DFT results

formula; case; functional; remark; result
product complex of the gas-phase reaction CoCp2 + Si(OH)(NH2)3 → Co(OSi(NH2)3)Cp + CpH; "doublet; second reactant: a molecular model of a silanol on nitride; surface modeled: silicon nitride"; ωB97X-D3(BJ); -; "r(Co–C) of the scissile bond 3.58 Å; Mayer bond order of the Co–C bond broken in the reaction 0.00; r(H–O) of the scissile bond 2.41 Å; Mayer bond order of the H–O bond broken in the reaction 0.03; distance between the Co and O atoms that become bonded in the reaction 1.88 Å; bond order (Mayer) of the Co–O bond formed on going from reactants to products 0.65"
the transition state of the gas-phase reaction CoCp2 + SiH(NH2)3 → CoHCp + Si(NH2)3(cyclo[CHCHCHCHCH]); "quartet path; second reactant: a molecular model of a hydride on nitride; surface modeled: silicon nitride"; ωB97X-D3(BJ); another of the model's groups binds in the highest saddle, which may lie too low; "distance between the Co and C atoms of the bond being broken 2.46 Å; MBO of the breaking Co–C bond 0.43; distance between the Si and H atoms of the bond being broken 1.64 Å; MBO of the breaking Si–H bond 0.56; distance between the Co and H atoms of the bond being made 1.73 Å; Mayer bond order (MBO) of the Co–H bond being formed 0.41"
product complex of the gas-phase reaction CoCp2 + Si(NH2)4 → Co(NHSi(NH2)3)Cp + CpH; "doublet; second reactant: a molecular model of an amino group; surface modeled: silicon nitride"; ωB97X-D3(BJ); -; "r(Co–C) of the scissile bond 3.71 Å; Mayer bond order of the Co–C bond broken in the reaction 0.00; r(H–N) of the scissile bond 2.55 Å; Mayer bond order of the H–N bond broken in the reaction 0.03; distance between the Co and N atoms that become bonded in the reaction 1.86 Å; bond order (Mayer) of the Co–N bond formed on going from reactants to products 0.68"
transition state of the gas-phase reaction CoCp(CO)2 + Si(OH)(NH2)3 → Co(OSi(NH2)3)(CO)2 + CpH; "triplet path; second reactant: a molecular model of a silanol on nitride; surface modeled: silicon nitride"; ωB97X-D3(BJ); another of the model's groups binds in the highest saddle, which may lie too low; "distance between the Co and C atoms of the bond being broken 2.46 Å; MBO of the breaking Co–C bond 0.45; distance between the H and O atoms of the bond being broken 1.29 Å; MBO of the breaking H–O bond 0.33; distance between the Co and O atoms of the bond being made 2.10 Å; Mayer bond order (MBO) of the Co–O bond being formed 0.35"
gaseous Co(CO)2⁻; singlet, anion of: dicarbonylcobalt; ωB97X-D3(BJ); a ground state's spin is unsure; "center–ligand internuclear distance R(Co–C) 1.780 Å; bond angle ∠(C–Co–C) 180 degrees"
gas-phase formation of CoCl(CO)3 and SiH2ClCH2CHCH2 from Co(CH2CHCH2)(CO)3 and SiH2Cl2 via ligand exchange; -; ωB97X-D3(BJ); -; "internuclear separation of the reacting Co–C bond in the first reactant 1.99 Å; Mayer bond order of the first reactant's reacting cobalt–carbon bond 1.93; q(Co) (Hirshfeld, reactant 1) -0.02 e; r(Si-Cl) for the reacting bond of reactant 2 2.04 Å; Mayer bond order of the reacting Si-Cl bond in the second reactant 1.18; Hirshfeld charge at the Si center of the second reactant 0.35 e"
transition state of the gas-phase protolysis CoCp(CO)2 + HI → CoI(CO)2 + CpH; singlet path; ωB97X-D3(BJ); -; "distance between the Co and C atoms of the bond being broken 2.06 Å; MBO of the breaking Co–C bond 2.20; distance between the H and I atoms of the bond being broken 2.23 Å; MBO of the breaking H–I bond 0.36; distance between the Co and I atoms of the bond being made 3.43 Å; Mayer bond order (MBO) of the Co–I bond being formed 0.20"
reactant complex of the gas-phase reaction CoCp(CO)2 + Si(OH)4 → Co(OSi(OH)3)(CO)2 + CpH; "singlet; second reactant: a molecular model of a silanol, in a model with no Si-H; surface modeled: silica"; ωB97X-D3(BJ); -; "r(Co–C) of the scissile bond 2.05 Å; Mayer bond order of the Co–C bond broken in the reaction 2.18; r(H–O) of the scissile bond 0.97 Å; Mayer bond order of the H–O bond broken in the reaction 0.89; distance between the Co and O atoms that become bonded in the reaction 3.36 Å; bond order (Mayer) of the Co–O bond formed on going from reactants to products 0.02"
gaseous Co(CO)(NO)(N2)⁻; doublet, anion of: carbonyl(dinitrogen)(nitrosyl)cobalt; ωB97X-D3(BJ); -; "d(Co–C) 1.759 Å; smallest cobalt–nitrogen internuclear separation (central atom to ligand) 1.717 Å; center-to-ligand d_max(Co–N) 1.815 Å; smallest C–Co–N bond angle 103 degrees; largest carbon–cobalt–nitrogen bond angle 130 degrees; bond angle ∠(N–Co–N) 127 degrees"
product complex (PC) for the ligand exchange Co(CH2CHCH2)(CO)3(g) + SiH2Cl2(g) → CoH(CO)3(g) + SiHCl2CH2CHCH2(g); singlet; ωB97X-D3(BJ); -; "r(Co–C) of the scissile bond 2.06 Å; Mayer bond order of the Co–C bond broken in the reaction 1.21; r(Si–H) of the scissile bond 4.60 Å; Mayer bond order of the Si–H bond broken in the reaction 0.00; distance between the Co and H atoms that become bonded in the reaction 1.47 Å; bond order (Mayer) of the Co–H bond formed on going from reactants to products 0.76"
the gas-phase reaction CoCp(CO)2 + Si(OH)(NH2)3 → Co(OSi(NH2)3)(CO)2 + CpH; "second reactant: a molecular model of a silanol on nitride; surface modeled: silicon nitride"; ωB97X-D3(BJ); -; "internuclear separation of the reacting Co–C bond in the first reactant 2.06 Å; Mayer bond order of the first reactant's reacting cobalt–carbon bond 2.08; q(Co) (Hirshfeld, reactant 1) 0.00 e; r(H-O) for the reacting bond of reactant 2 0.96 Å; Mayer bond order of the reacting H-O bond in the second reactant 0.94"
transition state of the gas-phase protolysis CoCp2 + HCl → CoCpCl + CpH; doublet path; ωB97X-D3(BJ); -; "distance between the Co and C atoms of the bond being broken 2.05 Å; MBO of the breaking Co–C bond 2.09; distance between the H and Cl atoms of the bond being broken 2.25 Å; MBO of the breaking H–Cl bond 0.15; distance between the Co and Cl atoms of the bond being made 3.55 Å; Mayer bond order (MBO) of the Co–Cl bond being formed 0.09"
the gas-phase ligand exchange CoCp(CO)2 + AlH3 → CoH(CO)2 + AlH2Cp; -; ωB97X-D3(BJ); -; "internuclear separation of the reacting Co–C bond in the first reactant 2.06 Å; Mayer bond order of the first reactant's reacting cobalt–carbon bond 2.08; q(Co) (Hirshfeld, reactant 1) 0.00 e; r(Al-H) for the reacting bond of reactant 2 1.59 Å; Mayer bond order of the reacting Al-H bond in the second reactant 0.95; Hirshfeld charge at the Al center of the second reactant 0.49 e"
transition state of the gas-phase ligand exchange Co(CH2CHCH2)(CO)3 + SiH3N(CH3)2 → Co(N(CH3)2)(CO)3 + SiH3CH2CHCH2; triplet path; ωB97X-D3(BJ); -; "distance between the Co and C atoms of the bond being broken 2.57 Å; MBO of the breaking Co–C bond 0.25; distance between the Si and N atoms of the bond being broken 1.87 Å; MBO of the breaking Si–N bond 0.68; distance between the Co and N atoms of the bond being made 2.05 Å; Mayer bond order (MBO) of the Co–N bond being formed 0.44"
gaseous Co(CO)3(NO); -; PBE0-D3(BJ); -; "interatomic distance between the central cobalt atom and the carbon atom of the ligand 1.802 Å; interatomic distance between the central cobalt atom and the nitrogen atom of the ligand 1.649 Å; IAO charge on the central Co 0.70 e; net atomic charge of the central cobalt atom by Bader partitioning 0.70 e"
gaseous Co(CO)(NO)(NCMe)⁻; doublet, anion of: (acetonitrile)(carbonyl)(nitrosyl)cobalt; ωB97X-D3(BJ); the ion is at best metastable; "center–ligand internuclear distance R(Co–C) 1.748 Å; smallest cobalt–nitrogen internuclear separation (central atom to ligand) 1.737 Å; center-to-ligand d_max(Co–N) 1.889 Å; smallest C–Co–N bond angle 103 degrees; largest carbon–cobalt–nitrogen bond angle 137 degrees; bond angle ∠(N–Co–N) 120 degrees"